DFT results

XeF2 (I4/mmm), at 4 gigapascals
functional: MACE-MPA-0+D3(BJ) (machine-learned potential)
lowest Γ-point phonon frequency excluding acoustic modes (imaginary reported as negative): 181.6 cm^-1

K2RbAgCl4 (P2/m)
functional: PET-MAD-S 1.6 (machine-learned potential)
remark: without LO-TO splitting
top zone-centre optical mode: 203 cm^-1

PbCd2S3 (I4/mmm), cell parameters taken from Cd2HgS3
functional: DFT-r2SCAN
electronic density of states near the Fermi level (within about 0.2 eV): 0.071 states/eV per atom

L21 AlRu2Ti
functional: SevenNet-0 (machine-learned potential)
compression modulus: 201 GPa

AlIn3NSb3 (P3m1)
functional: MACE-MPA-0 (machine-learned potential)
cell volume per atom: 29.2 Å³ per atom

AgMnSi (P4/nmm)
functional: DFT-HSE06
magnetization M: 1.24 Bohr magnetons per atom

CdCa3S4 (Pmmm)
functional: DFT-HSE06
mass density: 3.330 g/cm³
average nearest-neighbor distance ⟨dNN⟩: 2.796 Å
lattice constant a: 3.998 Å
unit-cell edge length b: 5.662 Å
unit-cell parameter c: 7.949 Å
average S-site bond length (6 nearest neighbors): 2.823 Å

IrZrSr2O6 (C2/m), at 6 gigapascals
functional: AM05
electronic density of states near the Fermi level (within about 0.2 eV): 0.505 states/eV per atom
degree of spin polarisation around EF: -22.94 %
maximum local spin moment: 0.398 Bohr magnetons

As2Se3 (Pnma)
functional: rev-vdW-DF2
direction-averaged hole mass mh (harmonic mean): 0.333 m_0

FeCo2Ga (Fm-3m), at 3 GPa
functional: DFT (LDA)
electronic density of states near the Fermi level (within about 0.2 eV): 0.504 states/eV per atom
mean carrier speed at the Fermi energy: 3.806 10⁵ m/s
degree of spin polarisation around EF: -11.95 %
maximum local spin moment: 2.578 Bohr magnetons

Ga2Cu3Ag3 (Pmmm)
functional: r2SCAN+SOC
formation energy: 0.04 eV per atom

C18H10Cl2O2S2 (P-1)
functional: r2SCAN+D4
remark: doubtful
CBM effective mass: 5.63 m_0

Pb3HgSe2Te2 (Cmmm), (010) plane strained biaxially by +1.2%
functional: vdW-DF2
cell volume per atom: 35.6 Å³ per atom

PtFe2Mo (I-4m2)
functional: DFT-r2SCAN
remark: doubtful
magnetization M: 0.97 Bohr magnetons per atom

OsMn3Y2Si4 (P-4m2)
functional: HISS
electronic density of states near the Fermi level (within about 0.2 eV): 0.302 states/eV per atom
degree of spin polarisation around EF: -45.84 %
maximum local spin moment: 4.228 Bohr magnetons

Ni2CoAl3 (P4/mmm)
functional: DFT-PBEsol
formation energy: -0.66 eV per atom

MnPb2 (I4/mcm)
functional: DFT (LDA)
remark: not the ground state
cell volume per atom: 21.0 Å³ per atom

La2FePdGe4 (Amm2), no spin
functional: DFT-r2SCAN
lattice constant a: 4.330 Å
unit-cell edge length b: 4.385 Å
unit-cell parameter c: 17.05 Å
mass density: 7.494 g/cm³
average nearest-neighbor distance ⟨dNN⟩: 2.595 Å

Ti6C3S2 (C2/m), (100) plane strained biaxially by -2%
functional: HSEsol
calculated band gap Eg: 0.00 eV

Pb2ZrTiO6 (P4/mmm)
functional: TASK
remark: doubtful
direction-averaged hole mass mh (harmonic mean): 0.531 m_0

TlAuCdS2 (P2/c)
functional: PET-MAD-S 1.6 (machine-learned potential)
formation energy: -0.50 eV per atom

IrNaF6 (R-3m)
functional: DFT (LDA)
magnetization M: 0.25 Bohr magnetons per atom

Hf4GaS8 (F-43m)
functional: BLYP
lowest Γ-point phonon frequency excluding acoustic modes (imaginary reported as negative): 56.39 cm^-1

Cu5Rh (Amm2)
functional: DFT-PBEsol
formation energy: 0.05 eV per atom